[r2SCAN+SOC] Hg2Mg2S3Se [Pmm2, orthorhombic]: electron effective mass = 0.16 m_0
[DFT-LDA] Li2NaInI4 [P2/m]: hole eff. mass (directional harmonic avg.) = 0.717 m_0